Simulation summary

formula & space group & case & theory & result \\
\hline
Ga2PdSr & No. 63 & (112) facet & r2SCAN & surface energy σ 0.9 J/m² \\
BiNi2Gd5 & No. 140 & (001) facet & r2SCAN & workfunction 3.7 eV \\
MoZrGe & No. 62 & - & r2SCAN & particle elongation (Gibbs–Wulff construction) 1.06; flatness of the minimum-surface-energy crystal shape 1; area fraction of the dominant facet family in the Wulff shape 28 %; average surface energy of the equilibrium crystal shape 2.11 J/m²; formation energy of a 5 nm nanoparticle -0.358 eV atom⁻¹; sphericity of the Wulff shape 0.95 \\
TaTiLuO6 & No. 14 & - & r2SCAN & ρ 8.04 g/cm3; energy relative to competing phases 18 meV atom⁻¹; atomization energy per atom 7.23 eV atom⁻¹ \\